The reaction Ru(EtCp)2 → C14H17Ru* + H* (by C-H scission, on the surface's metal atoms; Ru(EtCp)2 = bis(ethylcyclopentadienyl)ruthenium) at a full inhibitor layer of methanethiol (bound by MeSH → CH3S* + ½ H2; 6.2 per nm²), less one molecule per cell, on bare TiN(100) surface (10 Pa gas pressure, 1.78 nm² cell) was studied in transition-state theory on rev-vdW-DF2//r²SCAN+rVV10 (remark: not checked against measurements; a higher saddle may lie on the way; with estimated vibrations), where its Arrhenius activation energy at 250 °C, relative to the adsorbed state equals 2.54 eV, its log10 of the surface reaction rate constant relative to the adsorbed state, k in s⁻¹, T = 250 °C equals -11.0, its log10(k_rev/s⁻¹) at 250 °C equals 8.8 and its lg of the reactive collision probability at the surface at 250 °C equals -24.6.
The reaction N-H* + HfCl4 → N-HfCl3* + HCl at a full inhibitor layer of butanoic acid (bound by nPrCOOH + NH2* → C4H7O2* + NH3; 4.3 per nm²), less one molecule per cell, on a-Si₃N₄ surface bearing 4.3 NH₂ groups and 4.3 NH groups per nm² (10 Pa gas pressure, 1.16 nm² cell) was studied in transition-state theory on HSE06-D3(BJ)//r²SCAN+rVV10 (remark: not checked against measurements; its edge-sharing tetrahedra may be unusually reactive; one patch of a glass that a learned potential made; the slab has a lower form; with estimated vibrations), where its Arrhenius activation energy at 250 °C, relative to the adsorbed state equals 1.70 eV, its log10 of the surface reaction rate constant relative to the adsorbed state, k in s⁻¹, T = 250 °C equals -3.3, its log10(k_rev/s⁻¹) at 250 °C equals 7.6 and its lg of the reactive collision probability at the surface at 250 °C equals -5.5.
Within transition-state theory on r²SCAN+rVV10, the reaction O-H* + HfCl4 → O-HfCl3* + HCl at a full inhibitor layer of CF3COOH (bound by CF3COOH + OH* → C2O2F3* + H2O; 3.4 per nm²), less one molecule per cell, on OH-terminated amorphous SiO₂ (4.1 OH nm⁻²) (10 Pa gas pressure, 1.45 nm² cell) (remark: not checked against measurements; one patch of a glass that a learned potential made; the slab has a lower form; with estimated vibrations) is found to have an Arrhenius activation energy at 250 °C, relative to the adsorbed state of 0.59 eV, a log10 of the prefactor of the reaction from the adsorbed state in s⁻¹ at 250 °C of 13.1, a log10 of the surface reaction rate constant relative to the adsorbed state, k in s⁻¹, T = 250 °C of 7.5, a log10(k_rev/s⁻¹) at 250 °C of 12.1 and a lg of the reactive collision probability at the surface at 250 °C of -1.1.
The reaction iPrOH → OiPr* + H* (by O-H scission; iPrOH = isopropanol) on clean Cu(111) surface (10 Pa gas pressure, 0.88 nm² cell) was studied in transition-state theory on optB88-vdW//r²SCAN+rVV10 (remark: r2SCAN+rVV10 missed its lab check on sticking probabilities), where its Arrhenius activation energy at 250 °C, relative to the adsorbed state equals 0.97 eV, its log10 of the surface reaction rate constant relative to the adsorbed state, k in s⁻¹, T = 250 °C equals 3.5, its log10(k_rev/s⁻¹) at 250 °C equals 3.6 and its lg of the reactive collision probability at the surface at 250 °C equals -7.8.
The reaction O-H* + Ti(NMe2)4 → O-Ti(NMe2)3* + HNMe2 (Ti(NMe2)4 = tetrakis(dimethylamido)titanium) on OH-terminated amorphous Al₂O₃ (7.2 OH nm⁻²) (10 Pa gas pressure, 1.11 nm² cell) was studied in transition-state theory on optB88-vdW//r²SCAN+rVV10 (remark: r2SCAN+rVV10 missed its lab check on sticking probabilities; one patch of a glass that a learned potential made; other bonds change too; the slab has a lower form), where its Arrhenius activation energy at 250 °C, relative to the adsorbed state equals 0.27 eV, its log10 of the surface reaction rate constant relative to the adsorbed state, k in s⁻¹, T = 250 °C equals 8.8, its log10(k_rev/s⁻¹) at 250 °C equals 11.4 and its lg of the reactive collision probability at the surface at 250 °C equals 0.0.
Within transition-state theory on optB88-vdW//r²SCAN+rVV10, the reaction Hf(NMe2)4 → C8H23HfN4* + H* (by C-H scission; Hf(NMe2)4 = tetrakis(dimethylamido)hafnium) at a full inhibitor layer of ethanethiol (bound by EtSH → C2H5S* + ½ H2; 6.1 per nm²), less one molecule per cell, on clean W(110) surface (10 Pa gas pressure, 1.48 nm² cell) (remark: not checked against measurements; the inhibitors move aside, over an unknown barrier; with estimated vibrations) is found to have an Arrhenius activation energy at 250 °C, relative to the adsorbed state of 0.82 eV, a log10 of the surface reaction rate constant relative to the adsorbed state, k in s⁻¹, T = 250 °C of 0.6, a log10(k_rev/s⁻¹) at 250 °C of 3.9 and a lg of the reactive collision probability at the surface at 250 °C of -12.7.
The reaction RuCp2 → C10H9Ru* + H* (by C-H scission; RuCp2 = bis(cyclopentadienyl)ruthenium) at a full inhibitor layer of aniline (bound by aniline → C6H6N* + ½ H2; 1.9 per nm²) on clean Ru(0001) surface (10 Pa gas pressure, 1.57 nm² cell) was studied in transition-state theory on r²SCAN+rVV10 (remark: not checked against measurements; with estimated vibrations), where its Arrhenius activation energy at 250 °C, relative to the adsorbed state equals 0.18 eV, its log10 of the prefactor of the reaction from the adsorbed state in s⁻¹ at 250 °C equals 12.1, its log10 of the surface reaction rate constant relative to the adsorbed state, k in s⁻¹, T = 250 °C equals 10.3, its log10(k_rev/s⁻¹) at 250 °C equals 5.3 and its lg of the reactive collision probability at the surface at 250 °C equals 0.0.
The reaction O-H* + Ru(tmm)(CO)3 → O-Ru(CO)3(tmm·H)* (Ru(tmm)(CO)3 = tricarbonyl(trimethylenemethane)ruthenium) at a full inhibitor layer of pyridine (bound by pyridine + H* → C5H6N*; 1.4 per nm²), less one molecule per cell, on OH-terminated amorphous TiO₂ (4.1 OH nm⁻²) (10 Pa gas pressure, 1.46 nm² cell) was studied in transition-state theory on ωB97M-V//r²SCAN+rVV10 (remark: not checked against measurements; one patch of a glass that a learned potential made; with estimated vibrations), where its Arrhenius activation energy at 250 °C, relative to the adsorbed state equals 1.10 eV, its log10 of the surface reaction rate constant relative to the adsorbed state, k in s⁻¹, T = 250 °C equals 2.1, its log10(k_rev/s⁻¹) at 250 °C equals -0.2 and its log10 of the forward turnover frequency in s⁻¹ at 250 °C, neglecting the reverse reaction equals -5.7.
The reaction N-H* + Ru(acac)3 → N-Ru(acac)2* + Hacac (Ru(acac)3 = tris(acetylacetonato)ruthenium) on AlN(0001) with 0.75 ML NH₂ + 0.25 ML NH₃ on the surface Al atoms (10 Pa gas pressure, 1.00 nm² cell) was studied in transition-state theory on rev-vdW-DF2//r²SCAN+rVV10 (remark: this method missed its lab check on sticking probabilities; a higher saddle may lie on the way; crowded by its periodic images; the polar slab has an unscreened field), where its Arrhenius activation energy at 250 °C, relative to the adsorbed state equals 1.24 eV, its log10 of the surface reaction rate constant relative to the adsorbed state, k in s⁻¹, T = 250 °C equals -0.1, its log10(k_rev/s⁻¹) at 250 °C equals 10.7 and its lg of the reactive collision probability at the surface at 250 °C equals -14.2.
Within transition-state theory on rev-vdW-DF2//r²SCAN+rVV10, the reaction [C4H7O]* + Mo(cht)(CO)3 → [C4H7O]Mo(cht)(CO)2* + CO (Mo(cht)(CO)3 = tricarbonyl(cycloheptatriene)molybdenum) at a full inhibitor layer of butanal (bound by butanal → C4H7O* + ½ H2; 5.9 per nm²), less one molecule per cell, on bare Mo(110) (1.54 nm² cell, gas at 10 Pa) (remark: not checked against measurements; a spectator ligand has slipped on or left its metal; an unconfirmed saddle; with estimated vibrations) is found to have an Arrhenius activation energy at 250 °C, relative to the adsorbed state of 2.85 eV, a log10 of the surface reaction rate constant relative to the adsorbed state, k in s⁻¹, T = 250 °C of -17.8, a log10(k_rev/s⁻¹) at 250 °C of -0.1 and a lg of the reactive collision probability at the surface at 250 °C of -31.6.
Within transition-state theory on optB88-vdW//r²SCAN+rVV10, the reaction O-H* + Ru(EtCp)(dmpd) → O-Ru(EtCp)* + Hdmpd (Ru(EtCp)(dmpd) = (2,4-dimethylpentadienyl)(ethylcyclopentadienyl)ruthenium) on amorphous Ta2O5 with 4.7 OH per nm² (1.27 nm² cell, gas at 10 Pa) (remark: r2SCAN+rVV10 missed its lab check on sticking probabilities; a lower path may exist; one patch of a glass that a learned potential made; the saddle may be that of another motion; the slab has a lower form; with estimated vibrations) is found to have an Arrhenius activation energy at 250 °C, relative to the adsorbed state of 0.60 eV, a log10 of the surface reaction rate constant relative to the adsorbed state, k in s⁻¹, T = 250 °C of 7.1, a log10(k_rev/s⁻¹) at 250 °C of 10.5 and a log10 of the forward turnover frequency in s⁻¹ at 250 °C, neglecting the reverse reaction of 4.1.
Within transition-state theory on rev-vdW-DF2//r²SCAN+rVV10, the reaction O-H* + HfCp2Me2 → O-Hf(C5H5)2Me* + CH4 (HfCp2Me2 = bis(cyclopentadienyl)dimethylhafnium) at a full inhibitor layer of butanethiol (bound by BuSH + OH* → C4H9S* + H2O; 3.3 per nm²), less one molecule per cell, on OH-terminated amorphous HfO₂ (6.7 OH nm⁻²) (10 Pa gas pressure, 1.19 nm² cell) (remark: not checked against measurements; from a constrained structure, not a true saddle; one patch of a glass that a learned potential made; the top may be a constrained point on the way into the layer; with estimated vibrations) is found to have an Arrhenius activation energy at 250 °C, relative to the adsorbed state of 0.46 eV, a log10 of the surface reaction rate constant relative to the adsorbed state, k in s⁻¹, T = 250 °C of 6.8, a log10(k_rev/s⁻¹) at 250 °C of -10.8 and a lg of the reactive collision probability at the surface at 250 °C of -4.9.
Within transition-state theory on rev-vdW-DF2//r²SCAN+rVV10, the reaction MoCl5 → MoCl4* + Cl* at a full inhibitor layer of acetic acid (bound by AcOH + OH* → C2H3O2* + H2O; 4.5 per nm²) on hydroxylated m-ZrO₂(1̄11) with 4.5 bridging OH/nm² (10 Pa gas pressure, 1.33 nm² cell) (remark: not checked against measurements; a higher saddle may lie on the way; an unconfirmed saddle; other bonds change too; with estimated vibrations) is found to have an Arrhenius activation energy at 400 °C, relative to the adsorbed state of 1.04 eV, a log10 of the surface reaction rate constant relative to the adsorbed state, k in s⁻¹, T = 400 °C of 2.8 and a log10 of the forward turnover frequency in s⁻¹ at 400 °C, neglecting the reverse reaction of -6.1.